DFT results

AuPt3 [I4/mmm] | DFT-PBEsol | mean atomic volume 15.5 Å³ per atom
WSe3 [Im-3], -2% biaxial strain in the (001) plane | MACE-MPA-0 (machine-learned potential) | softest optical mode frequency at q = 0 (negative if unstable) 35.82 1/cm